Simulation summary

Task: estimate the PBEsol result for the P adatom on the (0001) surface of Ru in P6₃/mmc (unreconstructed, with the A step (close-packed, with a square microfacet), on the vicinal (01-19) surface with terraces 10.5 Å wide on average, between A and B steps in turn, one P per 8.1 Å of step, with P in the terrace's middle, in an fcc hollow, bonded to 3 Ru of the terrace).
Answer: z − z(unrelaxed terrace) 1.72 angstrom and shortest P-Ru interatomic distance 2.31 angstrom

Q: What does r²SCAN give for a free-standing 0.89 nm thick (100) film of TaC in Fm-3m (4 atomic layers, 300 K, current along [011], by projection on atomic spheres)?
A: The fraction of the ballistic conductance carried by layer 1 from the top (Ta/C) is 22.8 % and the fraction of the ballistic conductance carried by layer 2 from the top (Ta/C) is 27.2 %.

Task: estimate the r2SCAN+rVV10 result for the reaction Nb-O + CH3OH → Nb-OCH3 + H-O of one molecule with one Nb-O bond in amorphous Nb2O5 (at one 1.8 Å bond picked for a low product, with the attacked Nb bonded to 5 O, and the leaving O to 2 Nb at an angle of 142° to the bond) (remark: this method missed its lab check on reaction energies; a learned potential made the glass; other bonds change too; the search is unsure in glasses with a metal; the attacked bond doesn't fully break).
Answer: Δ_rG at 25 °C and gas partial pressures of 1 bar each -0.19 eV, Δ_rG at 400 °C and gas partial pressures of 1 bar each 0.54 eV and Δ_rG at 900 °C and gas partial pressures of 1 bar each 1.46 eV

Task: estimate the r2SCAN on HSE06 geometries result for Mn_Si in zinc-blende SiC (3C polytype, charge 0, spin 3/2, about Cs symmetry, nucleus: C with 3 Si at 1.87 to 1.89 Å and 1 Mn at 1.97 Å, 1.97 Å from the atom with the most spin, mean of 2 alike) (remark: in a test radical the isotropic part was over 25% off the all-electron value).
Answer: isotropic ¹³C hyperfine coupling constant -16.8 MHz and b(¹³C) (where A∥ = a + 2b) -3.11 MHz

Q: What does HSE06 give for Ga_Hf near the a-HfO₂/a-InGaZn₄O₇ interface (0.4 Å into the amorphous HfO2 from interface 2, at a site bonded to 7 O, Fermi level at the VBM of amorphous InGaZn4O7, against α-Ga and hcp Hf) (remark: one site in one model; a hybrid's energy for a metal is a doubtful reference; not checked against measurements)?
A: The E^f (q = +1) is 5.57 eV, the E^f (q = 0) is 7.61 eV and the E^f (q = -1) is 8.73 eV.

Q: What does rev-vdW-DF2//r2SCAN+rVV10 give for O3 adsorbed on fluorinated bixbyite In2O3(111), with 10.1 F per nm² (coverage 0.56 per nm², intact) (remark: not checked against measurements; one of several forms of this termination)?
A: The E_ad (negative values indicate attraction to the surface) is -0.53 eV.

Task: estimate the r²SCAN result for layered hexagonal (held flat) GaN with As on 4.17% of the anion sites (stress-free, Ga48N46As2 cell) (remark: not checked against measurements).
Answer: unit-cell dimension a 3.322 angstrom and lattice constant c 4.910 angstrom

Q: What does DD-PBE0 on HSE06 geometries give for Y on Zr's site next to interstitial H in monoclinic ZrO2 in P21/c (charge +1, spin 1/2, about C1 symmetry, nucleus: Zr with 7 O at 2.08 to 2.19 Å, 2.08 Å from the atom with the most spin) (remark: a lower, rearranged state exists)?
A: The e²qQ/h (⁹¹Zr) is -32.6 MHz and the net spin within the atom's Voronoi cell is -0.020 electrons.

Task: estimate the optB86b-vdW on r2SCAN geometries result for vacancy-mediated nickel diffusion in Mo₃Al in Pm3̄n (on Mo's site, paired with a vacancy of Mo) (remark: not checked against measurements; an upper bound; activation energies built on it missed their lab check).
Answer: energy barrier for migration parallel to [010] 2.82 eV, upper bound on the 3D migration barrier 2.98 eV and highest transition-state energy among the impurity hops, referenced to the ground-state impurity–vacancy complex 1.82 eV

Q: What does harmonic transition-state theory on r2SCAN+rVV10//rev-vdW-DF2 give for *CCHCHCHO → *CHCHCHC + *O over Pt(111) (remark: the same calculation in rev-vdW-DF2 missed its lab check on barriers)?
A: The log10 k_fwd (s⁻¹) at 200 °C is -4.5, the log10 k_fwd (s⁻¹) at 300 °C is -1.4, the log10 k_fwd (s⁻¹) at 400 °C is 0.7 and the log10 of the reverse rate coefficient in s⁻¹ per surface site at 300 °C, for unit coverages of the reacting species is 2.1.

Q: What does HSE06 ΔSCF on r2SCAN geometries give for an In atom (neighbours O at 2.08, 2.08, 2.13, 2.19 and 2.23 Å; nearest metal Ga at 3.00 Å; 2.73 Å from the defect) at interstitial H (charge +1; as a hydroxyl; nearest metals Ga at 2.3 Å, Ga at 2.5 Å, In at 2.7 Å, In at 2.8 Å and Ga at 3.3 Å) in a-In-Ga-O (cation ratio In:Ga = 1:1) (remark: not checked against measurements; a learned potential made the glass; includes a lasting rearrangement of the glass; without the cell's charged background, about 0.2 eV higher per unit of positive charge)?
A: The core-electron binding energy shift ΔCEBE of In 3d from the In mean in the defect-free film is 0.43 eV.

Q: What does r2SCAN+rVV10 give for a wurtzite Al₀.₆₇Sc₀.₃₃N(0001) film sandwiched between two W(110) electrodes under short-circuit boundary conditions (8 cation planes thick, ordered alloy with zigzag chains of the rarer cation, bcc W strained to fit the film, abrupt single-domain model, with 1/3 N removed for each outermost cation at its top interface, polarized away from the top interface) (remark: not checked against measurements)?
A: The internal electric field along the film normal (positive along the polarization) is 3.0 MV/cm.

Task: estimate the r²SCAN result for sodium hopping between interstitial positions in V₂AlC in P6₃/mmc.
Answer: local magnetic moment on Na in the transition state 0 Bohr magnetons, V_rel (saddle point) 19.2 Å3, minimum Na-Al distance at the transition state 2.21 angstrom and minimum Na-V distance at the transition state 2.67 angstrom

Q: What does G0W0@ωB97X-D3(BJ)//ωB97X-D3(BJ) give for gaseous IrH(CO)2 (name: dicarbonylhydridoiridium) (remark: not checked against measurements)?
A: The BE of occupied level 7 (levels counted from the highest, degeneracies grouped) is 16.1 eV, the BE of occupied level 8 (levels counted from the highest, degeneracies grouped) is 17.1 eV, the BE of occupied level 9 (levels counted from the highest, degeneracies grouped) is 19.0 eV, the BE of occupied level 10 (levels counted from the highest, degeneracies grouped) is 19.6 eV and the BE of occupied level 11 (levels counted from the highest, degeneracies grouped) is 35.0 eV.

Q: What does LAK on r2SCAN geometries give for an O atom (bonded to 1 In and 2 Ga at 1.81 to 2.38 Å) in amorphous multicomponent oxide with In, Ga and Zn cations in a mole ratio of 1:4:1 (defect-free, quenched sample 8) (remark: such values missed their lab check; a learned potential made the glass)?
A: The C_Q(¹⁷O) is 3.88 MHz.

Q: What does r²SCAN give for Rh in Fm-3m (in tension along [221], other stresses relaxed) (remark: past the first instability in r2SCAN)?
A: The stored elastic energy at 8.8% elongation is 107.2 meV atom⁻¹, the stored elastic energy at 10% elongation is 131.3 meV atom⁻¹, the stored elastic energy at 11.2% elongation is 154.9 meV atom⁻¹ and the stored elastic energy at 12.5% elongation is 176.7 meV atom⁻¹.

Q: What does r²SCAN give for AlN in F4̄3m (in shear on (111) along [-1-12], other stresses relaxed) (remark: past the first instability in r2SCAN)?
A: The shear component of the Cauchy stress at an imposed shear strain of 21% is 27.0 GPa, the shear component of the Cauchy stress at an imposed shear strain of 24.5% is 31.1 GPa, the shear component of the Cauchy stress at an imposed shear strain of 28% is 34.4 GPa, the shear component of the Cauchy stress at an imposed shear strain of 31.5% is 36.6 GPa, the shear component of the Cauchy stress at an imposed shear strain of 35% is 37.4 GPa and the shear component of the Cauchy stress at an imposed shear strain of 38.5% is 36.8 GPa.

Q: What does r2SCAN molecular dynamics give for one impact of a neutral 15 eV Ar atom on bare amorphous Al2O3 (incident along the normal, aimed at a point 0.1 Å from the highest atom, which is O, on a line that passes 0.10 Å from O at the top and 1.49 Å from Al 0.5 Å below the top, slab at 0 K) (remark: the total energy wasn't well conserved; one trajectory, not a mean; a learned potential made the glass)?
A: The kinetic energy of the remaining atoms at the end of the simulation (376 fs) is 3.69 eV, the potential-energy increase ΔE_p in the final frame, at 376 fs is 5.43 eV and the cumulative energy removed by heat-bath damping at the end of the run (t = 376 fs) is 6.35 eV.

Q: What does HISS + one-dimensional multiphonon theory with HSE06 coupling give for the Ti_Si-V_N associate in β-Si₃N₄ in P6₃/m (on the N site with 3 Si neighbours at a mean 1.73 Å, net spin 0 μB at charge +1 and 1 μB at charge 0) (remark: depends on where the coupling is taken; such values missed their lab check badly, and real capture can be far faster)?
A: The direct non-radiative multiphonon capture cross-section for holes at 300 K, defect initially in charge state 0 is 1.6e-19 cm².

Task: estimate the r2SCAN+rVV10 result for the reaction OH* + EtOH → OEt* + H2O (surface group's replacement) on hydroxylated α-cristobalite SiO₂(101) (single silanols, 4.9 OH/nm²) (1.63 nm² cell).
Answer: computed E_gap (thin slab, incl. surface states, before reaction) 6.71 eV, computed transition-state bandgap of the thin slab with surface states included 6.41 eV and computed E_LUMO − E_HOMO of the thin slab after the step (surface states counted, any volatile product removed) 6.25 eV

Task: estimate the rev-vdW-DF2 result for the band of the Hf-O stretch of OH bonded to two Hf (mixed with the bend of OH bonded to two Hf; the higher in wavenumber of 2 such; one mode per cell) at the reacting site after the step O-H* + HfBr4 → O-HfBr3* + HBr on hydroxylated monoclinic HfO2(-111), with 2.3 terminal OH and 2.3 bridging OH per nm² (1.3 nm² cell) (remark: the product may have lower forms).
Answer: average length of the stretching bonds 2.060 angstrom

Q: What does r2SCAN+rVV10 give for the reaction Zr(acnac)2* + 2 F* → Zr vacancy + ZrF2(acnac)2(g) (acnac = 4-iminopent-2-en-2-olate) at a top Zr atom (originally bonded to 6 F; already out on the surface, 6.4 Å from its lattice site) on fluorine-terminated m-ZrO₂(1̄11) with a F surface density of 18.0 nm⁻² (in a rebuilt form of the surface, 1.33 nm² cell) (remark: not checked against measurements; includes a rearrangement of the surface; the surface has many rebuilt forms, and lower ones may exist; the surface is metastable, as it has a lower form)?
A: The desorption energy (E_des) of the etch product is 4.02 eV.

Task: estimate the PBEsol (partly with r2SCAN force constants) + T-matrix and Boltzmann transport result for Na on B's site in cubic BAs in F-43m (charge -2, Na relaxed off the site, like an interstitial beside a vacancy, no free-carrier scattering) (remark: the same calculation in r2SCAN missed its lab check on dopants that give free carriers; rough, as it's largely extrapolated to long waves; from a small supercell, whose images affect the defect strongly; rough, as a distortion around the defect is nearly unstable).
Answer: phonon thermal conductivity at 300 K and a defect density of 1 × 10²¹ cm⁻³ 29.2 W/m-K

Task: estimate the BEEF-vdW on rev-vdW-DF2 geometries result for an ordered monolayer of the phosphonic acid C18H39O3P (R-PO(OH)2 → RPO3H* + ½ H2, R = octadecyl) on unmodified aluminum (111) (4.15 molecules per nm², 2 per cell) (remark: not checked against measurements).
Answer: φ (uncoated substrate) 4.27 eV

Q: What does r²SCAN give for Hᵢ in cubic CaF₂ (charge +1, D2h symmetry, atom: the defect's H, with 2 F and 2 Ca as neighbours)?
A: The Einstein frequency along the stiffest axis (all other atoms fixed) is 1647 cm-1, the second-highest vibrational wavenumber from the single-atom partial Hessian (all other atoms frozen) is 1624 cm-1 and the lowest principal Einstein frequency of the atom with the rest of the lattice held fixed is 980 cm-1.

Task: estimate the G0W0@ωB97X-D3(BJ)//ωB97X-D3(BJ) result for gaseous Al(iBu)3 (name: triisobutylaluminium (TIBA)) (remark: not checked against measurements).
Answer: BE of occupied level 14 (levels counted from the highest, degeneracies grouped) 22.2 eV and BE of occupied level 15 (levels counted from the highest, degeneracies grouped) 25.1 eV

Q: What does r2SCAN+rVV10//rev-vdW-DF2 give for HCO* on Si/Ti-terminated Ti₅Si₃(0001) (remark: the same calculation in rev-vdW-DF2 missed its lab check; run without spin, with rev-vdW-DF2's change with spin added; the program warned about an electronic state)?
A: The E_form (ref. CH₄(g), H₂O(g), H₂(g)) is -0.57 eV.

Q: What does r²SCAN give for vacancy-mediated antimony diffusion in IrO₂ in P4₂/mnm (on Ir's site, paired with a vacancy of Ir) (remark: not checked against measurements; a structure wasn't relaxed in its final electronic state; activation energies built on it missed their lab check)?
A: The activation energy for migration in three dimensions is 5.06 eV and the highest transition-state energy among the impurity hops, referenced to the ground-state impurity–vacancy complex is 3.88 eV.

Q: What does HSEsol give for the Ca_Ga-Ti_Ga associate in β-Ga₂O₃ in C2/m (in its lowest form at each charge) (remark: not checked against measurements)?
A: The transition level ε(+/0) measured from the VBM is 0.45 eV, the pressure derivative of the (+1/0) level position above the valence-band maximum is 11 meV/GPa and the ∂(E_CBM − ε(+1/0))/∂P is 33 meV/GPa.

Task: estimate the r²SCAN result for the P_Si-P_Si associate in zircon-type HfSiO₄ (charge 0, atom: P with 4 O at 1.54 to 1.55 Å, part of the defect).
Answer: P Bader charge q (ground state) 3.75 e

Task: estimate the r2SCAN with semicore states result for a Zn atom (bonded to 4 O at 1.91 to 2.21 Å) in a-In-Zn-O (cation ratio In:Zn = 1:1) (defect-free, quenched sample 5) (remark: such values missed their lab check; a learned potential made the glass).
Answer: zinc-67 quadrupolar coupling C_Q 38.1 MHz

Q: What does harmonic transition-state theory on optB88-vdW//rev-vdW-DF2 give for CH₃C* → CH₂C* + H* on Co/Si-terminated CoSi₂(110) (remark: the same calculation in rev-vdW-DF2 missed its lab check on barriers)?
A: The log10 k_fwd (s⁻¹) at 200 °C is 2.2, the log10 k_fwd (s⁻¹) at 300 °C is 3.9, the log10 k_fwd (s⁻¹) at 400 °C is 5.2 and the log10 of the reverse rate coefficient in s⁻¹ per surface site at 300 °C, for unit coverages of the reacting species is 8.2.